Computed values

| crystal | system | method | remark | longitudinal surface stress along the 5.09 Å edge of the surface cell (negative if compressive) [N/m] | surface stress f_⊥ (perpendicular to the 5.09 Å cell edge, positive for tension) [N/m] | abs. shear surface stress (along the 5.09 Å cell axis) [N/m] |
|---|---|---|---|---|---|---|
| M-phase (P21/c) HfO2 (011) film with 8 layers of metal ions and vacuum on both sides | with 1 × (O replaced by 2 F) on each face per 37 Å² cell | r2SCAN+rVV10 | not checked against measurements | -1.58 | 2.10 | 0.04 |